Computed values

BaSrHf2O6 (Imm2) by r²SCAN → net moment 0.00 μB per atom
Hf₂Zr₂Zn₃ (No. 191) by r²SCAN → energy of formation -0.23 eV per atom
A15 V3Sb (Pm-3n) by LDA → computed band gap 0.00 eV [measured: band gap 0 eV (A15, a metal, no gap)]
RbAg5S3 (P4/nbm) by r²SCAN+rVV10 → density 6.48 g/cm³, energy above competing phases 16 meV/atom, cohesive energy 3.24 eV/atom
K₄Cr₃O₆Cl₇ (No. 2) by r²SCAN → computed band gap 1.77 eV
LiCoF₄ (No. 14), transition: Néel by r²SCAN+U fit to orders → Curie-Weiss temperature by the fit to orders -223 K, magnon bandwidth by the fit to orders 29 meV, magnon speed by the fit to orders 12.0 km/s
Na4Gd2O5 (I4/mmm) by r²SCAN → density 3.91 g/cm³, energy above competing phases 167 meV/atom, cohesive energy 4.76 eV/atom
Yb₃YMg₃Al (No. 166) by r²SCAN → energy of formation -0.18 eV per atom
NaCoF₃ (No. 62) by a study of an altermagnet's splitting in HSE06 (with r²SCAN+U's k-mesh correction) → mean altermagnetic splitting in HSE06 0.002 eV
iron(III) oxyfluoride (No. 29) by r²SCAN+U → energy of formation -2.11 eV per atom
Ba₂Pd₆Zn₁₁ (No. 166) by r²SCAN → net moment 0.00 μB per atom
SrPt₂As₂ (No. 129) by GGA-PBE → net moment 0.00 μB per atom